First-principles data

With r²SCAN+rVV10, we obtain for the etch step (*Ge)2GeF2 + Cl2(g) → (*Ge)GeClF2 + *GeCl (Cl2 breaking the Ge-Ge back bond; once the site has reacted with 1 F2) on (111) surface of germanium with one F atop every top-layer Ge atom (1.25 nm² surface cell) (remark: an adsorbed atom starts beneath the surface) a Ge-Cl distance at the transition state (a bond that the reaction forms, shorter of two) of 2.69 Å, a Ge-Cl distance at the transition state (a bond that the reaction forms, longer of two) of 3.83 Å, a Cl–Cl distance at the saddle point, bond broken by the reaction of 2.26 Å, a Ge–Ge distance at the saddle point, bond broken by the reaction of 3.09 Å and a lower bound on the imaginary frequency of the transition state of 61 1/cm.